First-principles data

[Ru(C₆H₅O₇)(H₂O)₃] (solvent: water) (octahedral, doublet, ligand bound by 1 alcohol O and 2 carboxyl O, protonated at carboxyl O; ligand, in any protonation state: citrate) was studied in ωB97M-V/SMD//B3LYP-D4 with no outer waters, where its HOMO energy level (E_HOMO) equals -8.877 eV, its E_LUMO (possibly a diffuse state) equals -0.379 eV, its continuum solvation energy equals -279.4 kJ/mol and its total dipole moment equals 20.56 D.